| crystal | symmetry | case | theory | remark | formation energy [eV] |
|---|---|---|---|---|---|
| Ta₂ZrK₃O₉ | P-3m1 | neutral vacant Ta site (Va_{Ta}), 30-atom cell, from the pure elements | optB86b-vdW | doubtful: it includes the strain energy of another functional's geometry | 19.14 |